According to HSE06+BSE, zinc-blende beryllium sulfide (F-43m, #216) (under uniaxial strain of -1% in the [001] direction) has a photon energy of the first optically allowed exciton resonance of 6.351 eV and a BSE refractive index at 589 nm of 2.502.
According to WC, CaLaPdZn (F-43m, #216) has a calculated Eg of 0.0 eV.